DFT results

crystal & space group & system & functional & remark & magnetic moment per atom [μ_B/atom] \\
\hline
CaMnOS & Cmc21 & (100) slab, 9.4 Å film & DFT (LDA) & not the ground state & 1.25 \\
Co2Pd2Ni5 & - & (100) film, about 10 Å thick (on the ordered crystal's own axes), with Mn for the outermost Co & hybrid DFT (HSE06) & - & 1.28 \\
U2O2Te & I4/mmm & - & hybrid DFT (HSE06) & - & 1.20 \\
MnFe2Ni2 & R-3m & (0001) slab, 12.0 Å film & HISS & doubtful: the cells may be in different spin or electronic states, so their differences needn't come from the stated change & 2.38 \\
Fe3Sn & Pm-3m & (111) surface, 6.5 Å film & DFT (LDA) & - & 1.70 \\
Y2CoSi2 & C2/m & - & DFT-PBEsol & - & 0.03 \\
Hf6MnAs2 & P-62m & - & MS-B86bl & - & 0.17 \\
MgMnPd6 & I4mm & (100) slab, 3.9 Å film & hybrid DFT (HSE06) & - & 0.59 \\
PdNiCu2 & R-3m & - & DFT (r2SCAN) & - & 0.11 \\
RhCo2Al3 & P4/mmm & (110) surface, 6.1 Å film & hybrid DFT (HSE06) & doubtful & 0.41 \\
Sc2FeRuCo4C2 & I4/mmm & - & LAK & - & 0.63 \\
V2Sn2S5Se3 & Cm & two-dimensional (2D) nanosheet, 1 layer & HSE06+D3(BJ) & doubtful: the cells may be in different spin or electronic states, so their differences needn't come from the stated change & 0.17 \\
TiCr2TeS5 & Cm & - & HISS & - & 0.50 \\
Li2TlMnBr6 & P-1 & - & hybrid DFT (HSE06) & - & 0.40 \\
MgSc2Fe & P4/mmm & (110) slab, 4.4 Å film & hybrid DFT (HSE06) & - & 0.31 \\
NiCu & Pnma & (100) slab, 10.5 Å film & DFT (r2SCAN) & doubtful & 0.34 \\
MnFeAs & P-62m & (10-10) slab, 16.1 Å film & DFT (r2SCAN) & - & 1.74 \\
Pt4Ni5 & - & slab model of the (100) surface, about 8 Å thick ({110} on the underlying cubic axes), with Co for the outermost Ni & DFT-PBEsol & - & 0.85 \\
EuAgSeF & - & slab model of the (101) surface, about 11 Å thick & hybrid DFT (HSE06) & - & 1.75 \\
NdTiGe & P4/nmm & (001) slab, 7.8 Å film & DFT (r2SCAN) & - & 1.40 \\
HfMoSn2Se8 & C2/m & two-dimensional (2D) nanosheet, 2 layers & hybrid DFT (HSE06) & not the ground state & 0.16 \\
Fe2Co3Ga & C2/m & - & hybrid DFT (HSE06) & - & 1.95 \\
CrSnO4 & I-4m2 & (100) slab, 3.8 Å film & r2SCAN+rVV10 & - & 0.33 \\
Sr3Cr2O8 & C2 & (100) slab, 12.9 Å film & DFT (LDA) & - & 0.15 \\
Ti2IrCo2NiAl2 & P-4m2 & - & DFT (r2SCAN) & - & 0.37 \\
RhCo5Ir3 & Imm2 & - & DFT-PBEsol & doubtful & 0.15 \\
NbMnRuIr & F-43m & - & hybrid DFT (HSE06) & - & 1.24 \\
RuCo6 & R-3 & (10-11) surface, 4.1 Å film & GAM & - & 1.88 \\
Rh7Ni2 & P-31m & (10-10) slab, 7.9 Å film & r2SCAN+rVV10 & - & 0.59 \\
SrReF6 & Fm-3m & (001) slab, 13.0 Å film & DFT-PBEsol & - & 0.38 \\
Cs2NaTiF6 & Fm-3m & (110) slab, 9.3 Å film & HISS & - & 0.10 \\
MnCu3Te4 & P-43m & - & AM05 & - & 0.27 \\